Computed values

reaction Ir(CH2CHCHCH2)(Cp)* → Ir(CH2CHCCH2)(Cp)* + H* on Ir(111) precovered with 7.4 O per nm², supercell area of 1.61 nm² by optB88-vdW//rev-vdW-DF2 (remark: the same calculation in rev-vdW-DF2 missed its lab check on clean surfaces' barriers) -> activation barrier from the adsorbed reactant 0.55 eV, energy of the transition state less that on the clean surface, both relative to the gas 0.06 eV
reaction Mo(N(CH3)2)4* → Mo(N(CH3)2)3* + N(CH3)2* on Mo(110) precovered with 11.4 Si per nm², supercell area of 1.75 nm² by rev-vdW-DF2 (remark: this method missed its lab check on clean surfaces' barriers; includes a transfer of charge that depends on the cell, and is probably overstated; the surface itself rearranges; DFT didn't follow the whole path) -> activation barrier from the adsorbed reactant 0.30 eV